crystal  space group  method  result
Ti6ON2  P-31m, trigonal  r2SCAN  average Ti Bader charge 0.87 e; average O Bader charge -1.46 e; average N Bader charge -1.87 e
Sr3Pd2Pt2Ga4  P-3m1, trigonal  r2SCAN  unscreened plasma frequency 5.12 eV; root-mean-square Fermi velocity 6.75 ×10⁵ m/s; product of resistivity and mean free path 14.0 ×10⁻¹⁶ Ω m²; ħω_p,min 3.97 eV; maximum plasma frequency 5.60 eV; resistivity–mean free path product along the best axis 11.7 ×10⁻¹⁶ Ω m²
Rb4CuCd3F12  I4/mmm  r²SCAN+U  E_hull 13 meV atom⁻¹; ρ 4.94 g/cm³
Cs8Ag2HgO  P-1  r2SCAN  N(EF) with SOC 0.07 per eV per atom
Ca11SnSb9  Iba2, orthorhombic  r²SCAN+rVV10  mean Ca Bader volume 15.4 Å³; mean Sn Bader volume 30.1 Å³; mean Sb Bader volume 46.9 Å³
Ca2Pt6GaB  R-3m, rhombohedral  r2SCAN  shortest Pt–B bond length 2.09 angstrom; shortest Pt–Ga bond length 2.53 angstrom; shortest Ca–Pt bond length 3.04 angstrom
ZnMn4O8  R-3m, rhombohedral  r²SCAN+U shifted to the HSE06 gap  index of refraction at 589 nm for light polarized perpendicular to the c-axis 2.87; nc(589 nm) 2.14
C16H10BrNO3  P-1, triclinic  r²SCAN+rVV10  nitrogen electric field gradient (Vzz) -6.78 ×10²¹ V/m²; asymmetry parameter of the electric field gradient at N 0.36; size of the N NMR quadrupolar coupling CQ 3.35 MHz; highest N NQR frequency 2.81 MHz; bromine electric field gradient (Vzz) 71.4 ×10²¹ V/m²; asymmetry parameter of the electric field gradient at Br 0.08